First-principles data

Crystal, Symmetry, System, Functional, Remark, Result
B2 MgAu, -, structure optimized with r2SCAN, PBEsol + Boltzmann transport with a constant mean free path, the same calculation in r2SCAN missed its lab check, weak-field ordinary Hall coefficient at 295 K -0.376 ×10⁻¹⁰ m³/C
wurtzite-type GaN doped with magnesium on 4.17% of the cation sites and oxygen on 4.17% of the anion sites, -, "zero external stress, random alloy modelled by one Ga46Mg2N46O2 SQS", DFT (LDA), not checked against measurements, √(C33^D/ρ) 8.04 km/s
wurtzite AlN(0001) capacitor with short-circuited Ni(110) electrodes, -, "tFE = 8 cation layers, Ni (FCC) strained to match the FE, single domain, abrupt metal/FE interfaces", PBEsol on r2SCAN+rVV10 geometries, the same calculation in HSE06 missed its lab check, conduction-band offset from the electrode Fermi level (P away from the interface) 2.85 eV; electron injection barrier at the electrode to which the polarization points 2.33 eV; hole Schottky barrier height with polarization pointing away from the interface 1.35 eV; hole Schottky barrier height with polarization pointing toward the interface 1.87 eV
V_O centre in the near-interface region of the SiO2/4H-SiC(11-20) system, -, "0.0 Å into the amorphous SiO2 from interface 1, total charge 0, reaction: Si-Si + H2 → Si-H + H-Si", RPBE, one path at one site in one model; may include a change elsewhere in the stack; the reactants have a lower arrangement; not checked against measurements, "IS energy referenced to the separated reactants, neutral site and gas-phase H2 0.75 eV"
a free-standing (100) film of 2 cation layers cut from polar orthorhombic (Pca21) Hf0.5Zr0.5O2, -, "polar axis c, Hf and Zr in alternate planes, with 2 × (O replaced by 2 F) on each face per 26 Å² cell", r2SCAN+rVV10, "not checked against measurements; rough, as the bare film leaves this phase", "reaction energy relative to the bare film per O replaced by 2 F, consuming HF and releasing H2O (negative if favorable) -2.182 eV"
the gas-phase reaction Al(MeCp)(CH3)2 → Al(MeCp)(CH3) + CH3, -, -, a collision-limit estimate on ωB97M-V//PBE0-D3(BJ) with Lindemann falloff, not checked against measurements, "log10 of the upper-bound rate coefficient in s⁻¹ (300 °C, 100 Pa N2 buffer gas) -11.7"
MoO2Cl adsorbate on a tetragonal MoSi2(112) slab with Si termination and a pre-existing O adlayer of 12.1 atoms nm⁻², -, surface cell area 1.24 nm², rev-vdW-DF2, "this method missed its lab check on clean surfaces; the surface itself rearranges; the layer rearranges into a higher form than its reference, and a lower one may exist; the layer has a lower arrangement that the search missed; may include a further rebuilding of the surface", adsorption energy E_ads (negative = bound) -2.00 eV; adsorption energy relative to that on the clean surface (positive = destabilized) 2.80 eV
low-density amorphous InGaZnO4 (4.75 g/cm³), -, "O atom (bonded to 2 In and 2 Ga at 1.88 to 2.27 Å), defect-free, melt-quenched sample 3", LAK on r2SCAN geometries, such values missed their lab check; a learned potential made the glass, nuclear quadrupole coupling constant C_Q of ¹⁷O 2.50 MHz
cross-layer Mo_SV_S complex in suspended monolayer 2H-MoS2, -, -, DFT-HSE06, "the spin is unsure; may be a broken-symmetry spin state; such sites, shapes and spins missed their lab check", net magnetic moment from spin at q = -1 1 μB
*CH2C → *CHC + *H over Pt(111), -, -, harmonic transition-state theory on rev-vdW-DF2, this method missed its lab check on barriers, "log10(kf/s⁻¹) at 200 °C -0.7; log10(kf/s⁻¹) at 300 °C 1.8; log10(kf/s⁻¹) at 400 °C 3.6; log10 of the site-normalized backward rate constant in s⁻¹ at unit coverages, 300 °C 7.4"
α-aluminium oxide, -, "C substitutional on O paired with an O vacancy defect, charge +1, spin 1/2, about C1 symmetry, nucleus: Al with 5 O at 1.88 to 2.02 Å and 1 C at 1.99 Å, 1.99 Å from the atom with the most spin", PBEsol on HSE06 geometries, -, ²⁷Al quadrupolar coupling constant -6.44 MHz; net unpaired spin inside the atomic Voronoi polyhedron 0.034 electrons
"polar orthorhombic (Pca21) Hf0.5Zr0.5O2 with Al on 12.5% of the cation sites, Si on 6.25% of the cation sites and compensating vacancies on 3.12% of the O sites", -, "stress-free, one quasi-random Hf13Zr13Al4Si2O62 cell, single domain, axis 1 the long one and 3 along the polarization as counted from fluorite", r2SCAN+rVV10, not checked against measurements; the polar phase is strongly distorted, e31 -2.35 C m⁻²; e32 -1.51 C m⁻²; e15 -0.28 C m⁻²; e24 0.83 C m⁻²
"dried non-crystalline SiO2 with strained, surface-exposed Si and free OH at an areal density of 1.4 nm⁻²", -, "surface O atom (bonded to Si, and to C of the adsorbate; 1.8 Å below the adsorbate-free surface's top heavy atom) beside reacted C2H4 (inserted into a surface Si-O bond), surface concentration Γ = 0.69 nm⁻²", r2SCAN+rVV10, "one small patch, and a learned potential made the glass; the surface is metastable, as it has a lower form; other products may be lower", O-Si bond distance 1.63 Å; oxygen–carbon bond distance to the adsorbate 1.44 Å
Si(100)-(2×1):H (one H on each dimer atom) with 3.4 H per nm² replaced by Br, -, 1.18 nm² surface cell, r2SCAN+rVV10, -, total number of ruptured back bonds in the cell 0.0
w-ZnO:Be with Be at 25% of cation sites, -, "(0001) epitaxial film, -1% biaxial strain, alloy modeled by one Zn36Be12O48 SQS", r2SCAN+rVV10, this method missed its lab check, high-frequency relative permittivity ε∞ perpendicular to c 3.86; high-frequency dielectric constant parallel to the c axis 3.97
polar orthorhombic ZrO2 (space group 29) with a cation-site Ce fraction of 6.25%, -, "ε_biax = -3%, (111) film, one Zr30Ce2O64 SQS, monodomain, axes: 1 long, 3 along P (P = 0 in fluorite)", DFT (LDA), not checked against measurements, elastic constant C44 82 GPa; elastic constant C55 92 GPa; elastic constant C66 130 GPa
amorphous Si28B24N54C8H10 cell representing SiBCN with 8 at.% H, -, "reaction B-C + H2 → B-H + H-C of one molecule with one B-C bond, one bond picked for low TS energy, r = 1.64 Å, attacked B coordination: 1 N + 2 C, leaving C coordination: 2 B + 2 Si (91°, 117°, 121° to the bond)", r2SCAN on r2SCAN+rVV10 geometries, the same calculation in r2SCAN+rVV10 missed its lab check on reaction energies; the glass is a bond-switching model; this glass's gap and easiest reactions may be those of defects, "energy change on reaction, starting from the free gas and the gas-free glass (negative when favoured) -1.03 eV"
beta-gallia, -, "Cr substitutional on Ga, charge 0, spin 3/2, on the Ga site with 6 O at a mean 2.00 Å, about Cs symmetry, nucleus: Ga with 4 O at 1.83 to 1.87 Å, 3.35 Å from the atom with the most spin, mean of 2 alike", r2SCAN on HSE06 geometries, -, ⁶⁹Ga nuclear quadrupole coupling eQV_zz/h 14.8 MHz; net unpaired spin inside the atomic Voronoi polyhedron 0.004 electrons
gas-phase reaction SiH2(NMe3) → SiH2 + NMe3, -, -, a collision-limit estimate on r2SCAN-D4//PBE0-D3(BJ), not checked against measurements, log10 of the upper-bound first-order rate constant (s⁻¹) in the high-pressure limit at 200 °C 1.6; log10 of the upper-bound first-order rate constant (s⁻¹) in the high-pressure limit at 300 °C 4.4; log10 of the upper-bound first-order rate constant (s⁻¹) in the high-pressure limit at 400 °C 6.3
SiH4 adsorbed on bare Ni(100), -, "coverage 1.04 per nm², reacted: split into SiH (on Ni) and 3 × H (on Ni), 3 Si-H bonds opened", r2SCAN+rVV10, this method missed its lab check, "energy of reactive adsorption from the gas phase, negative for exothermic adsorption -3.45 eV"
gas-phase ion-pair formation e⁻ + Mo(vinyl)F5 → MoF5⁻ + C2H3⁺ + e⁻, -, -, ωB97M-V//ωB97X-D3(BJ), not checked against measurements; far from the other functionals, thermochemical threshold at 0 K 6.38 eV
TiN, Fm-3m, "interstitial H, most stable site, H taken from H2 gas", RPBE on rescaled r2SCAN geometries, not checked against measurements, dissolution energy neglecting zero-point vibrations 2.45 eV; zero-point-corrected dissolution energy (zero-point term from r²SCAN) 2.56 eV
amorphous Si3N4 with surface densities of 4.3 NH2 and 4.3 NH per nm², -, "reaction N-H* + HfCp(OMe)3 → N-Hf(C5H5)(OMe)2* + MeOH (HfCp(OMe)3 = (cyclopentadienyl)trimethoxohafnium) at a full inhibitor layer of acetylacetone (enol) (bound by Hacac + NH2* → C5H7O2* + NH3; 3.4 per nm²), less one molecule per cell,, 1.16 nm² supercell", r2SCAN+rVV10, not checked against measurements; its edge-sharing tetrahedra may be unusually reactive; one patch of a glass that a learned potential made; the slab has a lower form, "TS energy relative to separated reactants 0.92 eV; barrier height measured from the adsorbed state 1.78 eV; transition-state energy difference between the inhibited and uninhibited surfaces (inhibited − uninhibited, each at its best site) 1.54 eV; ΔE_rxn (separated reactants → adsorbed products) 0.48 eV; reaction energy from the separated reactants to the separated products 0.80 eV"
gas-phase dissociative ionization e⁻ + NMe3 → NMe2⁺ + CH3 + 2 e⁻, -, parent molecule: trimethylamine, CCSD(T)//ωB97X-D3(BJ), "a ground state's spin is unsure; the ion is taken intact, though it has a lower isomer", thermochemical threshold at 0 K 12.24 eV
Si42C10O64 model of amorphous silicon oxycarbide containing 9 at.% carbon and no hydrogen, -, "reaction Si-O + NH3 → Si-NH2 + H-O of one molecule with one Si-O bond, for one 1.67 Å Si–O bond chosen for its low-energy transition state, attacked Si coordinated by 4 O, leaving O by 2 Si, Si–O–Si angle 158°", r2SCAN+rVV10, this method missed its lab check on reaction energies; the glass is a bond-switching model, "energy change on reaction, starting from the free gas and the gas-free glass (negative when favoured) -0.73 eV"
the aqueous cleavage of the Si-Cl bond of SiCl(OH)2-Cl by F⁻, -, "3 further explicit waters, etchant at 1 mol/L, associative path", ωB97M-V/C-PCM//B3LYP-D4, this method missed its lab check; the change with temperature is unreliable, log10 of the per-bond transition state theory rate in s⁻¹ at 80 °C in 1 M etchant 8.2
reaction Ru(cymene)* + O* → Ru(cyclo[C(CH(CH3)2)CHCHC(CH2)CHCH])* + OH* on Ru(0001), -, cymene: p-cymene, harmonic transition-state theory on RPBE//rev-vdW-DF2, "no saddle, and the path may rise further", "lg(kf/s⁻¹) at 200 °C, site-normalised, unit coverages -2.0; lg(kf/s⁻¹) at 300 °C, site-normalised, unit coverages 0.5; lg(kf/s⁻¹) at 400 °C, site-normalised, unit coverages 2.3; log10 of the site-normalized backward rate constant in s⁻¹ at unit coverages, 300 °C 11.2"
SiHCl3(a) → SiCl3(a) + H(a) on CoSi2(110)-Co/Si, -, -, RPBE//rev-vdW-DF2, it probably has a faster way to split; no saddle was found on the path; the top lies below the separated reactants or products, "Ea,app along the proposed path (gas-phase reactant as reference) 0.13 eV"
dissociation of gaseous CoCl(NH2) into CoCl and NH2, -, -, r2SCAN-D4//ωB97X-D3(BJ), not checked against measurements; an electronic state is unsure, D_0 3.40 eV
gas-phase reaction Ru(allyl)2(cod) + NH3 → Ru(allyl)(NH2)(cod) + propene, -, "cod: 1,5-cyclooctadiene", CCSD(T)//PBE0-D3(BJ), not checked against measurements, "molar enthalpy of reaction, Δ_rH_m, at 298 K 95.4 kJ/mol"
amorphous In-Ga-O with In:Ga = 1:5, -, "O atom (bonded to 3 Ga at 1.83 to 1.99 Å), defect-free, melt-quenched sample 2", DFT-r2SCAN, such values missed their lab check; a learned potential made the glass, nuclear quadrupole coupling constant C_Q of ¹⁷O 4.44 MHz; electric field gradient asymmetry parameter 0.54
"Si(OEt)4 adsorbed on fluorinated wurtzite ZnO(10-10), with 11.9 F per nm²", -, "undissociated, 0.50 molecules/nm²", ωB97M-V//r2SCAN+rVV10, "not checked against measurements; the surface is metastable, as it has a lower form; a bond of the surface opens", adsorption energy (negative if bound) -1.91 eV